First-principles data

compound & symmetry & method & modulus of rigidity [GPa] & modulus of elasticity in tension [GPa] & lateral contraction ratio ν & mass density [g cm⁻³] & bulk modulus of elasticity [GPa] & Ranganathan–Ostoja-Starzewski anisotropy index \\
\hline
Al6PtPd5 & Immm, no. 71 & r²SCAN & 58.4 & 158 & 0.35 & 8.64 & 176 & 1.7 \\